{"compound": "ordered Zr0.8Ti0.2Zn", "space_group": "#123", "method": "GGA-PBEsol", "incompressibility [GPa]": 119}
{"compound": "Cd6S4TeSe", "space_group": "#5", "method": "PET-OMAD-S+D3(BJ) (machine-learned potential)", "incompressibility [GPa]": 76}
{"compound": "Bi8Se5STe6", "space_group": "#6", "method": "PET-MAD-S 1.6+D3(BJ) (machine-learned potential)", "incompressibility [GPa]": 34}
{"compound": "Au2Ag7", "space_group": "#162", "method": "EAM (force field)", "incompressibility [GPa]": 110}